## Mn3Al2B2 in Cmmm, (010) face, slab: large
DFT-r2SCAN results
adsorption energy of S by r2SCAN: -2.68 eV

## La2Rh6P in Fm-3m
r2SCAN, harmonic results
lowest optical phonon at Γ (negative if imaginary) by r2SCAN: 85 cm⁻¹
highest phonon at Γ without the LO shift by r2SCAN: 381 cm⁻¹
lowest phonon among the waves that double the cell (negative if imaginary) by r2SCAN: 57 cm⁻¹
most imaginary phonon (negative, or 0 if there is none) by r2SCAN: 0 cm⁻¹
top of the phonon spectrum by r2SCAN: 388 cm⁻¹
mean phonon frequency by r2SCAN: 152 cm⁻¹

## BaSn3O4 in P-62c, (11-20) face
DFT-r2SCAN results
surface energy: 0.45 J/m²

## NaVTeO6 in P-31c
DFT-r2SCAN results
formation energy: -1.77 eV per atom

## Mg2Si in Fm-3m, point defect K_{i}
the study of a defect (r2SCAN, against HSE06's band edges) results
defect's formation energy in mid-gap, under the growth that favours it: 2.18 eV
interstitial's formation energy in mid-gap, from its element: 2.18 eV

## Pb2TeCl2 in P-3m1
DFT-HSE06 results
computed least direct gap: 1.99 eV

## thortveitite-type Cd2V2O7, (110) face
RPBE results
remark: on (110), next to Cd, O and V
barrier to splitting gaseous H2 in RPBE: 0.647 eV
transition-state energy for splitting H2 in RPBE: 0.65 eV

## LiHf3Rh4 in P4/mmm
DFT-r2SCAN results
formation energy: -0.84 eV per atom

## Ga3O3(AsO4) in R3m
r2SCAN+rVV10 results
formation energy: -1.88 eV per atom

## HfZr2N in Cmc21
r2SCAN+rVV10 results
density: 8.77 g/cm³
energy above competing phases: 17 meV/atom
cohesive energy: 6.93 eV/atom
states at Fermi level: 0.61 per eV per atom

## ZrRh in Cmcm
DFT-r2SCAN results
formation energy: -0.87 eV per atom

## Tl2BaO2 in R-3m
a learned potential, on slabs that it relaxed and DFT didn't results
mean surface energy of the equilibrium shape, from slabs that a learned potential relaxed and DFT didn't: 0.28 J/m²
share of the equilibrium shape on its main form of face, from slabs that a learned potential relaxed and DFT didn't: 40 %
flatness of the equilibrium shape, from slabs that a learned potential relaxed and DFT didn't: 2.01
elongation of the equilibrium shape, from slabs that a learned potential relaxed and DFT didn't: 1
sphericity of the equilibrium shape, from slabs that a learned potential relaxed and DFT didn't: 0.825